r²SCAN predicts that an extra O atom in amorphous Ti47N33O20 (in one cell, at the most stable site, with nearby atoms Ti 1.88, Ti 1.92, Ti 2.02, Ti 2.09 Å away) (remark: a learned potential made the glass) has an O vibrational frequency (frozen host, lowest of three modes) of 396 cm⁻¹, an intermediate of the three vibrational eigenfrequencies of the O atom in a static host of 497 cm⁻¹ and an oxygen vibrational wavenumber in the fixed host (highest of three modes) of 663 cm⁻¹.

r²SCAN gives an additional O atom in a-Mo36Si18N46 (in one cell, at the highest saddle of the easiest endless path, with nearby atoms Mo 1.91, Mo 1.98, Mo 2.03, Mo 2.04 Å away) (remark: a learned potential made the glass; no mode is imaginary here, as the unstable one also moves the host) an O vibrational frequency (frozen host, lowest of three modes) of 360 cm⁻¹, an intermediate of the three vibrational eigenfrequencies of the O atom in a static host of 644 cm⁻¹ and an oxygen vibrational wavenumber in the fixed host (highest of three modes) of 794 cm⁻¹.